DFT results

Calculations on sodium chloride [No. 225] (under uniaxial tension along [111], all other stress components relaxed) with r2SCAN (remark: past the first instability in r2SCAN) yield a strain energy (at 37.5% tensile strain) of 322.0 meV/atom, a strain energy (at 40% tensile strain) of 361.1 meV/atom, a strain energy (at 42.5% tensile strain) of 401.5 meV/atom, a strain energy (at 45% tensile strain) of 442.9 meV/atom, a strain energy (at 47.5% tensile strain) of 485.3 meV/atom and a strain energy (at 50% tensile strain) of 528.4 meV/atom.
With PBEsol, we obtain for cobalt [No. 225] (under uniaxial tension along [100], all other stress components relaxed) (remark: past the first instability in PBEsol) a strain energy (at 45% tensile strain) of 806.8 meV/atom and a strain energy (at 47.5% tensile strain) of 863.5 meV/atom.
Calculations on nickel germanide [No. 62] (MnP-type cell with c > a > b, [001] shear loading on (010), otherwise stress-free) with r2SCAN yield a strain energy (at 1.4% shear strain) of 0.7 meV/atom, a strain energy (at 3.5% shear strain) of 4.1 meV/atom, a strain energy (at 7% shear strain) of 14.8 meV/atom, a strain energy (at 8.8% shear strain) of 21.7 meV/atom, a strain energy (at 9.2% shear strain) of 23.5 meV/atom and a strain energy (at 9.6% shear strain) of 25.2 meV/atom.
With r2SCAN, we obtain for nickel monoaluminide [No. 221] (under (110)[1-10] shear, all other stress components relaxed) a strain energy (at 42% shear strain) of 202.5 meV/atom and a strain energy (at 45.5% shear strain) of 246.8 meV/atom.
With r2SCAN, we obtain for IrO2 [P42/mnm] (rutile-type structure, in tension along [110], other stresses relaxed) a strain energy (at 1% tensile strain) of 1.5 meV/atom, a strain energy (at 2.5% tensile strain) of 9.2 meV/atom, a strain energy (at 5% tensile strain) of 34.3 meV/atom, a strain energy (at 7.5% tensile strain) of 72.4 meV/atom, a strain energy (at 10% tensile strain) of 120.8 meV/atom and a strain energy (at 12.5% tensile strain) of 176.6 meV/atom.
Calculations on CdTe [F-43m] (in compression along [100], other stresses relaxed) with r2SCAN yield a strain energy (at 0.8% compressive strain) of 0.2 meV/atom, a strain energy (at 2% compressive strain) of 1.0 meV/atom, a strain energy (at 4% compressive strain) of 4.0 meV/atom, a strain energy (at 6% compressive strain) of 8.6 meV/atom, a strain energy (at 8% compressive strain) of 14.8 meV/atom and a strain energy (at 10% compressive strain) of 22.4 meV/atom.
With r2SCAN, we obtain for WC [P-6m2] (WC-type structure, in shear on (11-22) along [-1-123], other stresses relaxed) a strain energy (at 21% shear strain) of 499.0 meV/atom, a strain energy (at 24.5% shear strain) of 668.9 meV/atom, a strain energy (at 28% shear strain) of 852.7 meV/atom and a strain energy (at 31.5% shear strain) of 1038.8 meV/atom.
With r2SCAN, we obtain for ruthenium dioxide [No. 136] (rutile-type structure, uniaxial tension along [110], other stresses relaxed) (remark: run without spin, though a magnetic state lies lower at the highest stress; past the first instability in r2SCAN) a strain energy (at 5% tensile strain) of 33.5 meV/atom, a strain energy (at 6.2% tensile strain) of 50.9 meV/atom, a strain energy (at 7.5% tensile strain) of 70.8 meV/atom, a strain energy (at 8.8% tensile strain) of 92.5 meV/atom and a strain energy (at 9.4% tensile strain) of 103.7 meV/atom.
With r2SCAN, we obtain for SiC [F-43m] (in compression along [110], other stresses relaxed) (remark: past the first instability in r2SCAN) a strain energy (at 24% compressive strain) of 1299.2 meV/atom.
With r2SCAN, we obtain for barium zirconate [No. 221] (cubic perovskite, uniaxial tension along [100], lateral stresses relaxed) (remark: past the first instability in r2SCAN) a strain energy (at 20% tensile strain) of 271.7 meV/atom, a strain energy (at 22.5% tensile strain) of 319.3 meV/atom, a strain energy (at 25% tensile strain) of 366.7 meV/atom and a strain energy (at 27.5% tensile strain) of 413.3 meV/atom.
Calculations on germanium telluride [No. 160] (polar rhombohedral structure, in compression along [0001], other stresses relaxed) with r2SCAN (remark: past the first instability in r2SCAN) yield a strain energy (at 20% compressive strain) of 137.9 meV/atom, a strain energy (at 22% compressive strain) of 164.6 meV/atom, a strain energy (at 24% compressive strain) of 193.0 meV/atom, a strain energy (at 26% compressive strain) of 224.1 meV/atom, a strain energy (at 28% compressive strain) of 257.7 meV/atom and a strain energy (at 30% compressive strain) of 294.6 meV/atom.
With r2SCAN, we obtain for a periodically ordered alloy containing 1 Sn_Mo per 16 Mo lattice sites in molybdenum [No. 229] (charge-neutral Mo15Sn cell with Pm-3m symmetry, uniaxial tensile loading along [100], all other stress components relaxed to zero) a strain energy (at 15% tensile strain) of 237.0 meV/atom and a strain energy (at 17.5% tensile strain) of 289.1 meV/atom.
Calculations on silica [No. 136] (rutile-type structure, uniaxial tension along [001], other stresses relaxed) with r2SCAN yield a strain energy (at 1% tensile strain) of 1.5 meV/atom, a strain energy (at 2.5% tensile strain) of 9.2 meV/atom, a strain energy (at 5% tensile strain) of 34.6 meV/atom, a strain energy (at 7.5% tensile strain) of 73.2 meV/atom, a strain energy (at 10% tensile strain) of 122.2 meV/atom and a strain energy (at 12.5% tensile strain) of 179.4 meV/atom.
With r2SCAN, we obtain for titanium disilicide [No. 180] (C40 structure, uniaxial tension along [2-1-10], all other stress components relaxed) a strain energy (at 1% tensile strain) of 1.4 meV/atom, a strain energy (at 2.5% tensile strain) of 8.4 meV/atom, a strain energy (at 5% tensile strain) of 31.6 meV/atom, a strain energy (at 7.5% tensile strain) of 66.6 meV/atom, a strain energy (at 10% tensile strain) of 110.5 meV/atom and a strain energy (at 12.5% tensile strain) of 160.4 meV/atom.
With r2SCAN, we obtain for a periodically ordered alloy containing 1 Si_Ti per 8 Ti lattice sites in titanium nitride [No. 225] (neutral Ti7SiN8 cell of symmetry Fm-3m, in tension along [100], other stresses relaxed) a strain energy (at 13.8% tensile strain) of 177.1 meV/atom.
Calculations on tin disulfide [No. 164] (1T, uniaxial stress, tensile along [0001], other stress components fully relaxed) with r²SCAN+rVV10 yield a strain energy (at 10% tensile strain) of 11.8 meV/atom, a strain energy (at 11.2% tensile strain) of 14.1 meV/atom, a strain energy (at 12.5% tensile strain) of 16.3 meV/atom, a strain energy (at 15% tensile strain) of 20.7 meV/atom and a strain energy (at 17.5% tensile strain) of 25.0 meV/atom.